Computed values

When ScPO4 [P6_222] (constrained to the AlPO4 lattice) is calculated with LAK, the hole effective mass m_h* harmonically averaged over directions is 2.801 mₑ. When zinc-blende InSb [F-43m] (-1.6% (110) biaxial strain) is calculated with SG4, the calculated E_g is 0.0 eV. When unstrained InSb (sphalerite, F-43m) is measured, the band gap is 0.18 eV (at Γ). We ran OFR2 on SrCaPt4Sb4 [P4mm] (+1.5% (001) biaxial strain) and found that its V/N is 23 A^3/atom. When Sc2BiS [R-3m] is calculated with MACE-MPA-0 (machine-learned potential), the shear modulus (VRH average) is 36.56 GPa, the Young's modulus (Voigt–Reuss–Hill average) is 94.52 GPa, the elastic constant C11 is 110.8 GPa, the elastic constant C12 is 43.02 GPa, the elastic constant C13 is 65.31 GPa and the elastic constant C33 is 123.5 GPa. We ran DFT (r2SCAN) on CrAsS4 [C2/m] (starting from C2/m structure 2) (remark: doubtful: it includes the strain energy of another functional's geometry) and found that its relative energy E_rel vs. the C2/m (form 1) polymorph is 19.85 meV per atom. When NpO2F2 [R-3m] (+2% uniaxial strain along [11-20]) is calculated with MACE-MPA-0+D3(BJ) (machine-learned potential), the elastic strain energy is 1.171 meV per atom and the uniaxial tensile stress (negative in compression) is 1.428 GPa. We ran DFT (r2SCAN) on TiBi2FeO6 [R-3] and found that its lattice parameter a is 5.734 Å, its c lattice constant is 13.12 Å, its ρ_calc is 8.240 g/cm³, its avg. NN distance r_NN is 2.071 Å, its d_min(Fe–first shell) is 2.130 Å and its longest Fe–neighbour distance in the first coordination sphere is 2.130 Å. When Cu2GeSSe2 [Cmc2_1] is calculated with hybrid DFT (HSE06), the calculated lowest direct bandgap is 1.008 eV and the optical transition energy (median) is 4.148 eV. When Ge6Si5C3 [Cm] (at 6 GPa) is calculated with BEEF-vdW, the DOS within ~0.4 eV of E_F is 0.064 states/eV per atom. We ran optPBE-vdW on Pd3Ni3Ag2AuSn6 [R3] and found that its DOS within ~0.4 eV of E_F is 0.369 states/eV per atom. We ran hybrid DFT (HSE06) on tetragonal CaTiO3 [I4/mcm] and found that its lowest optical-branch frequency at the BZ center (negative for an imaginary mode) is -105.9 1/cm. When CuCo2Sn2 [Pmma] (+1.6% biaxial strain in the (100) plane) is calculated with DFT (r2SCAN), the total magnetic moment per atom is 0.4 Bohr magnetons per atom. We ran LAK on Nb2RuIrO8 [Imm2] (remark: doubtful: it includes the strain energy of another functional's geometry) and found that its enthalpy of formation is -2.1 eV/atom. We ran DFT (r2SCAN) on Nb3B2 [P4/mbm] and found that its V/N is 13 A^3/atom. We ran DFT-LDA on Si2H7NS [Cc] (+0.75% (001) biaxial strain) and found that its m_e* is 0.60 mₑ. We ran DFT (PBEsol) on Mo2Ru7Co [P3m1] and found that its V/N is 13 A^3/atom. When Ni5PdGe3 [Amm2] is calculated with HISS (remark: doubtful: it relaxed to a cell whose proportions differ from the given one's by over 8%), the DOS within ~0.2 eV of E_F is 0.172 states/eV per atom. We ran hybrid DFT (HSE06) on Ti2SnZrS8 [P3m1] and found that its calculated lowest direct bandgap is 1.288 eV and its hole effective mass m_h* harmonically averaged over directions is 0.958 mₑ. We ran HSE06+D3 on C4H6O2 [P2_1/c] (at 6 gigapascals) and found that its calculated E_g is 6.5 eV. When Ca2Ti2O5 [P4/mmm] is calculated with SevenNet-l3i5 (machine-learned potential), the incompressibility is 129 GPa. When AuGaS2 [I-42d] is calculated with hybrid DFT (HSE06), the calculated E_g is 1.1 eV. We ran SevenNet-0 (machine-learned potential) on Pd4Ni4Pt [I4/mmm] and found that its enthalpy of formation is 0.0 eV/atom. When Al3GaPAs3 [Cm] is calculated with DFT (PBEsol), the ρ_calc is 3.797 g/cm³, the avg. NN distance r_NN is 2.413 Å, the lattice parameter a is 13.19 Å, the lattice parameter b is 3.976 Å, the c lattice constant is 6.886 Å and the conventional-cell β is 100.1 °. We ran r²SCAN+D3(BJ) on C12H12Cl4AuN2 [P-1] and found that its V/N is 12 A^3/atom.